First-principles data

Ni2Pd4Cu3 (space group C2/m) | r²SCAN | volume: 13.0 Å³ per atom
melilite-type Er2Be2GeO7 | r²SCAN | electrons per atom (filled shells, Er 5d): 1.1 | band centre from the valence band top (filled shells, Er 5d): -2.31 eV | electrons per atom (filled shells, Ge 4s): 0.5 | band centre from the valence band top (filled shells, Ge 4s): -7.15 eV | electrons per atom (filled shells, Ge 4p): 1.0 | band centre from the valence band top (filled shells, Ge 4p): -4.33 eV
Ag4Ni3Sb2O10 (space group C2/m) | r²SCAN+U | elastic constant (C46): 0.9 GPa
CsAmMo2O8 (space group Pccm) | r²SCAN shifted to the HSE06 gap | onset of direct absorption at 1 per μm: 3.40 eV | computed onset above band gap: 0.05 eV | onset of direct absorption at 10 per μm: 5.00 eV | direct absorption at 589 nm: 0.00 per μm | efficiency of an ideal solar cell 0.5 μm thick by direct absorption: 1.0 %